DFT results

According to r2SCAN, P on the Si site at the coincidence interface between tetragonal WSi₂(110) and Ti-terminated TiN(111) (solute on the most open Si site, one per 0.71 nm², 4:9 cell match, 0.2° rotation, TiN strain 1.2% and 0.4%) (remark: not checked against measurements; an idealized interface, with no sites tried inside the TiN) has a solute segregation energy, referenced to a substitutional site in bulk WSi₂ (negative values favour segregation) of -0.28 eV.
According to r2SCAN, Si replacing W at the (211) twin in C11b-structured WSi₂ (antisite on the W sublattice, 1.1 Å from the boundary plane, areal density 1/0.85 nm⁻²) (remark: not checked against measurements) has a solute segregation energy, referenced to a substitutional site in bulk WSi₂ (negative values favour segregation) of -2.37 eV.